DFT results

According to HSE06, hexagonal RbKS2 in P-62m has a calculated least direct gap of 2.83 eV. According to r2SCANh, orthorhombic Ca2NbO4 in Pbca has a net moment of 0.0 μB/atom. According to r2SCAN, monoclinic ScIrO4 in P21/c has an energy of formation of -2.1 eV/atom. At the the RPA on the bulk modulus (on r2SCAN's orbitals) level, rhombohedral K4BaSb2 in R-3m shows a bulk modulus by the RPA of 18.5 GPa. At the r2SCAN level, monoclinic Ba2Ru3O10 in C2/m shows a volume of 13 Å³/atom. At the r2SCAN+rVV10 level, the (110) facet of β-NaFeO2-type magnesium silicon nitride shows a surface energy of 2.3 J/m2. At the r2SCAN+U level, orthorhombic CaV2O5 in Pmmn shows a largest atomic moment of 0.71 μB, a magnetisation of 0.00 T and a lead of parallel spins over the best other order of -14.7 meV per magnetic atom. According to r2SCAN, Mg2CdTeSe2 in Cmc21 has a shear modulus of 15 GPa and a Young's modulus of 42 GPa. At the r2SCAN level, the (102) facet of orthorhombic ScAsTe in Pnma (remark: may be polar) shows a surface energy of 0.6 J/m2. According to r2SCAN, Zr5Sn4 in P63/mcm has a net moment of 0.0 μB/atom. According to r2SCAN, tetragonal LaScGe in I4/mmm has a density of 5.45 g/cm³, an energy above competing phases of -33 meV/atom and a states at Fermi level of 0.51 per eV per atom. According to r2SCAN+U, monoclinic BaV10O17 in C2/c has a shear modulus of 90 GPa and a Young's modulus of 230 GPa. At the HSE06 with spin-orbit coupling level, hexagonal InMo3Te3 in P63/m shows a calculated band gap of 0.0 eV. Experimentally, InMo3Te3 (P63/m) has a band gap of 0 eV (a metal, no gap). At the LDA against the same mixture relaxed again level, NdFe6Ga6 in Immm (compare: mixture) shows an energy in LDA above the mixture of its competing phases of -30 meV per atom. At the diffusion Monte Carlo on cohesion (with LDA's fixed nodes, against r2SCAN) level, monoclinic Ba3SrI8 in Pm shows a correction by diffusion Monte Carlo to the cohesive energy of 0.13 eV per atom. At the r2SCAN with independent particles and HSE06's gap, at 589 nm level, tetragonal Sr2AlO3F in P4/nmm (gap: HSE06, wavelength: 589, thickness: 500) shows a refractive index at 589 nm, if that lies below the direct gap of 1.75 and a birefringence at 589 nm, if that lies below the direct gap of 0.019.